r2SCAN run on Na2U2O7 (space group C2/m) finished: number of electrons in occupied 6d states per U atom = 1.7, VBM-referenced center of mass of the occupied U 6d partial DOS = -3.49 eV, number of electrons in occupied 5f states per U atom = 2.5, VBM-referenced center of mass of the occupied U 5f partial DOS = -2.01 eV, number of electrons in occupied 2p states per O atom = 4.5, VBM-referenced center of mass of the occupied O 2p partial DOS = -2.45 eV
r2SCAN run on YZrSbO6 (space group P-31c) finished: second-order elastic constant C11 = 295 GPa, second-order elastic constant C12 = 139 GPa, second-order elastic constant C13 = 105 GPa, second-order elastic constant C33 = 167 GPa, second-order elastic constant C44 = 81.9 GPa, second-order elastic constant C15 = 15.5 GPa